Computed values

Si(100)-(2×1), with one OH and one H on each dimer, and every OH on the same side of the row, etch step (*Si)2(*SiH)Si(OH) + HF(g) → (*Si)2SiF(OH) + *SiH2 (HF breaking the Si-Si dimer bond), 1.18 nm² cell / transition-state theory on ωB97M-V//r2SCAN+rVV10 with a CCSD(T) cluster correction (remark: r2SCAN+rVV10 missed its lab check on barriers; a higher saddle may lie on the way; a lower path may exist) / log10 of the rate of crossing the barrier in s⁻¹ (from the gas at 1 Torr, per free site, 25 °C): -21.2 / log10 of the rate of crossing the barrier in s⁻¹ (from the gas at 1 Torr, per free site, 250 °C): -10.8 / log10 of the rate of crossing the barrier in s⁻¹ (from the gas at 1 Torr, per free site, 600 °C): -5.2 / log10 of the rate constant of crossing the barrier in s⁻¹ (from the adsorbed state, 25 °C): -21.1 / log10 of the rate constant of crossing the barrier in s⁻¹ (from the adsorbed state, 250 °C): -6.3 / log10 of the rate constant of crossing the barrier in s⁻¹ (from the adsorbed state, 600 °C): 1.6
OH-covered SiO₂ (0001) surface (α-quartz model) with 9.7 silanediol-type hydroxyls per nm², counted as OH, etch step (*O)2SiF2 + HCOOH(g) → (*O)SiF2(OCHO) + *OH (HCOOH breaking the Si-O back bond), 1.44 nm² cell / transition-state theory on r2SCAN+rVV10 (remark: this method missed its lab check on barriers) / log10 of the rate of crossing the barrier in s⁻¹ (from the gas at 1 Torr, per free site, 25 °C): -18.3 / log10 of the rate of crossing the barrier in s⁻¹ (from the gas at 1 Torr, per free site, 250 °C): -10.7 / log10 of the rate of crossing the barrier in s⁻¹ (from the gas at 1 Torr, per free site, 600 °C): -6.6 / log10 of the rate constant of crossing the barrier in s⁻¹ (from the adsorbed state, 25 °C): -18.3 / log10 of the rate constant of crossing the barrier in s⁻¹ (from the adsorbed state, 250 °C): -5.6 / log10 of the rate constant of crossing the barrier in s⁻¹ (from the adsorbed state, 600 °C): 1.1
H/Si(001)-(2×1), reaction AsH3(g) + H* → AsH2* + H2(g) (exchange with a surface group; the two bonds swap partners) at a surface Ge atom next to Ge, 2.36 nm² cell / transition-state theory on r2SCAN+rVV10 (remark: not checked against measurements) / log10 of the rate of crossing the barrier in s⁻¹ (from the gas at 1 Torr, per free site, 400 °C): -9.8 / log10 of the rate of crossing the barrier in s⁻¹ (from the gas at 1 Torr, per free site, 600 °C): -6.7 / log10 of the rate of crossing the barrier in s⁻¹ (from the gas at 1 Torr, per free site, 800 °C): -4.8 / log10 of the rate of crossing the barrier in s⁻¹ (from the gas at 1 Torr, per free site, 1000 °C): -3.4